First-principles data

Compound & Symmetry & Functional & θ$_{D}$ from elastic constants [K] \\
\hline
wurtzite SiGe & P63mc & r²SCAN & 478.1 \\